Simulation summary

intermetallic La5YIr3 (Cm) / r²SCAN / mean atomic volume: 30.9 Å³/atom
AcRu2Ge2 (actinium ruthenium germanide) (I4/mmm) / PBEsol / bulk modulus B0: 119 GPa
Sr7Pb2Ta2N6 (strontium lead tantalum nitride) (C2), V_N^{0} center / r2SCAN+rVV10 / neutral vacancy formation energy E_f for the highest-electronegativity element: 3.65 eV / vacancy-induced change in total magnetic moment: 0.00 Bohr magnetons
perovskite GaDyO3, (121) surface plane / r²SCAN / surface formation energy: 1.46 J/m²
Co4Ge3As (Pm) / r²SCAN / maximum on-site magnetic moment: 0.90 Bohr magnetons / magnetisation μ0M: 0.00 T / magnitude of the spin polarization at the Fermi level: 0.00 %
CdLi2SiO4 (I-42m) / r²SCAN / density: 4.21 g cm⁻³ / cohesive energy of the solid: 4.89 eV per atom
In4Nb7Mo5O24 (Pm), (010) surface / r²SCAN / work function Φ: 5.09 eV
Be2Ge2AsP3 (C2) / HSE06 / computed electronic band gap: 1.46 eV
NiFe2O4 (Imma) / r²SCAN / ΔE for the lowest-energy site swap of two unlike atoms: -0.06 eV
TiPt5Si (P4/mmm) / r²SCAN / shear modulus μ: 96 GPa / modulus of elasticity in tension: 254 GPa
MoSeI (F-43m), interstitial H / r2SCAN+rVV10, against HSE06's band edges / defect donor level below the conduction band edge: 0.71 eV / acceptor charge transition level referenced to the VBM: 1.07 eV / trap depth of the deepest defect level, relative to the nearest band edge: 0.71 eV / formation energy of H_i⁺ at the VBM: 1.11 eV
Hf2TiN (hafnium titanium nitride) (P6_3/mmc) / r²SCAN / ΔEf: -0.96 eV per atom